Simulation summary

We ran PBEsol on r²SCAN geometries on Cl on N's site (in the electrode's outer plane; nearest its centre are Cl at 0.0 Å, Ti at 2.4 Å and Ti at 2.5 Å) in a stack of TiN(001)/m-ZrO2(010)/TiN(001) (+5.5 O/nm²) (remark: atoms' shifts narrowly missed their lab check; one small model of the interface) and found that its initial-state Ti 2p binding-energy shift caused by the defect (one atom 2.4 Å from the defect's centre) is 0.01 eV, its initial-state Ti 2p binding-energy shift caused by the defect (mean over 2 atoms 2.5 Å from the defect's centre, the 3rd highest in value of 3 sorts there) is -0.28 eV, its initial-state Ti 2p binding-energy shift caused by the defect (one atom 2.5 Å from the defect's centre, the 2nd highest in value of 3 sorts there) is -0.22 eV, its initial-state Ti 2p binding-energy shift caused by the defect (one atom 2.5 Å from the defect's centre, the highest in value of 3 sorts there) is -0.11 eV, its initial-state O 1s binding-energy shift caused by the defect (one atom 2.7 Å from the defect's centre) is -0.20 eV and its initial-state O 1s binding-energy shift caused by the defect (one atom 2.8 Å from the defect's centre) is 0.05 eV.